First-principles data

InGaZnO$_4$ in the amorphous state, In atom (bonded to 5 O; 3.60 Å from the defect) at an O vacancy holding two H (charge +2; as one H on metal and a hydroxyl; the missing O was bonded to 1 In and 2 Ga; nearest metals Ga at 1.9 Å, Ga at 2.1 Å, In at 2.3 Å, Zn at 2.9 Å and Zn at 3.1 Å) by LAK on r²SCAN geometries (remark: such values missed their lab check, which had only other elements; a learned potential made the glass; includes a lasting rearrangement of the glass) → quadrupole coupling C_Q of ¹¹⁵In -110 MHz
H$_2$O on aminated monoclinic HfO$_2$(001) bearing 3.8 nm⁻² bridging NH$_2$ and 3.8 nm⁻² bridging OH, coverage 0.95 per nm², reacted: split into OH (on Hf) and H (on N), 1 O-H bond opened by RPBE-D3//r²SCAN+rVV10 (remark: not checked against measurements; the surface is metastable, as it has a lower form; other products may be lower) → reactive adsorption energy from the gas (negative if exothermic) -1.28 eV
Si(111), with one H on each top Si atom, etch step H2O2(g) → H2O (near the surface, with no covalent bond to it) + O (on its neighbour Si and the site's own Si), with the surface's Si-Si (the named bond) parted (the first reaction of H2O2 near the Si-Si back bond of (*Si)2SiF2; once the site has reacted with 1 HF), 1.15 nm² cell by RPBE//r²SCAN+rVV10 (remark: r2SCAN+rVV10 missed its lab check on barriers; another bond may react more easily) → activation barrier (from the adsorbed state) 0.56 eV, transition-state energy (relative to the separated reactants) 0.61 eV, reverse barrier 4.97 eV, overall barrier (largest rise from any state to a later one) 0.61 eV
a-SiO$_2$ (4.1 OH/nm²), reaction O-H* + MoCl5 → O-MoCl4* + HCl at a full inhibitor layer of butyl(dimethylamino)dimethylsilane (bound by SiMe2(nBu)(NMe2) + H* → SiC6H15* + C2H7N; 2.1 per nm²), less one molecule per cell,, at a gas pressure of 10 Pa, in a 1.45 nm² simulation cell by transition-state theory on optB88-vdW//r²SCAN+rVV10 (remark: not checked against measurements; one patch of a glass that a learned potential made; the slab has a lower form; with estimated vibrations) → log10 of the net rate per site in s⁻¹, ignoring competing reactions (250 °C) 0.8, log10 of the net rate per site in s⁻¹, ignoring competing reactions (400 °C) 0.3, log10 of the net rate per site in s⁻¹, ignoring competing reactions (550 °C) 0.1
reaction Ru(CH2CHCHCH2)(PhEt)* → Ru(cyclo[C(CH2CH2)CHCHCHCHCH])(CH2CHCHCH2)* + H* on Ru(10-15), PhEt: ethylbenzene by harmonic transition-state theory on RPBE//rev-vdW-DF2 (remark: a bond is so stretched that an adsorbate may be little more than its pieces; DFT didn't follow the whole path; further bonds break past the saddle) → log10 of the backward rate constant in s⁻¹ (300 °C, per site at unit coverages) -6.0
Ir (Fm-3m), free-standing 1.23 nm diameter [100] nanowire, 32 atoms per repeat, 300 K, current along the wire by DFT (r2SCAN) (remark: not checked against measurements) → ballistic conductance (Fermi level shifted by -0.2 eV) 20.3 G₀, ballistic conductance (Fermi level shifted by -0.1 eV) 17.5 G₀, ballistic conductance (Fermi level shifted by +0.1 eV) 15.8 G₀, ballistic conductance (Fermi level shifted by +0.2 eV) 17.0 G₀